Calculated properties

Within r2SCAN + transition-state theory, an O vacancy in amorphous InGaZnO4 of low density (4.75 g/cm³) (mean over samples) (remark: a learned potential made the glass; not checked against measurements) is found to have a log10 of the defect's diffusivity in cm²/s (charge +2, at 100 °C) of -21.9, a log10 of the defect's diffusivity in cm²/s (charge +2, at 200 °C) of -17.6, a log10 of the defect's diffusivity in cm²/s (charge +2, at 300 °C) of -14.7 and a log10 of the defect's diffusivity in cm²/s (charge +2, at 400 °C) of -12.8.